GaS (R3̄m, #166)
functional: DFT-LDA
remark: doubtful: it includes the strain energy of another functional's geometry
energy relative to the R3m structure: 6.58 meV/atom

AlTe (Fm3̄m, #225)
functional: PBEsol+D3(BJ)
remark: doubtful: it includes the strain energy of another functional's geometry
energy relative to the R3m structure: 6.04 meV/atom

MgZnS₂ (I4̄2d, #122)
functional: r2SCAN meta-GGA
energy relative to the R3m structure: -6.92 meV/atom

ZnHOF (R3m, #160), initial space group Cm
functional: r2SCAN meta-GGA
energy relative to the R3m structure: 0.00 meV/atom